Simulation summary

When the first transition state in the aqueous oxidation of the Si-Ge bond of Si(OH)2-Ge on an edge of a ten-atom cage cut from silicon and capped with H, as on a (100) face, with Si elsewhere (a cluster model of SiGe) by peracetic acid (3 further explicit waters, etchant at 1 mol/L, multistep oxidation; at this point: Si-O forms and H transfer) is calculated with B3LYP-D4/C-PCM, the r(Si–Ge_leaving) is 2.455 Å, the magnitude of the imaginary frequency ν‡ is 166 1/cm, the incipient Si–O bond length is 2.245 Å and the bond angle between the attacking and departing groups is 179 degrees.
We ran B3LYP-D4/C-PCM on the second intermediate in the aqueous oxidation of the Si-Ge bond of SiH(OH)2-GeH3 (a cluster model of SiGe) by H2O2 with F⁻ (3 further explicit waters, etchant at 1 mol/L, its parts already together, multistep oxidation; at this point: with the bond broken and a new group on the center) and found that its r(Si–Ge_leaving) is 6.043 Å, its Si–F bond distance (new bond) is 1.624 Å and its ∠(new bond, bond to LG) is 116 degrees.
When the first transition state in the aqueous cleavage of the Si-Ge bond of SiH(GeH3)(OH)-GeH3 (a cluster model of SiGe) by HF with H3O⁺ (3 further explicit waters, etchant at 1 mol/L, its parts already together, associative path; at this point: Si-F forms and 2 H transfers) is calculated with B3LYP-D4/C-PCM, the r(Si–Ge_leaving) is 2.391 Å, the magnitude of the imaginary frequency ν‡ is 169 1/cm, the incipient Si–F bond length is 2.314 Å and the bond angle between the attacking and departing groups is 82 degrees.
We ran B3LYP-D4/C-PCM on the first intermediate in the cleavage of the Si–Ge bond of the SiGe cluster model SiF$_{3}$-Ge(SiH$_{3}$)$_{3}$ by OH⁻ in water (3 further explicit waters, etchant at 1 mol/L, associative path; at this point: adduct) and found that its r(Si–Ge_leaving) is 2.402 Å, its Si–O bond distance (new bond) is 1.670 Å and its ∠(new bond, bond to LG) is 123 degrees.
We ran B3LYP-D4/C-PCM on the transition state in the aqueous oxidation of the Si-Ge bond of SiH(GeH3)2-GeH3 (a cluster model of SiGe) by H2SO5 (3 further explicit waters, etchant at 1 mol/L, its parts already together, one-step oxidation; at this point: Si-O forms, Ge-O forms, Si-Ge breaks, O-O breaks and 2 H transfers) and found that its r(Si–Ge_leaving) is 2.495 Å, its magnitude of the imaginary frequency ν‡ is 528 1/cm, its incipient Si–O bond length is 1.880 Å and its bond angle between the attacking and departing groups is 72 degrees.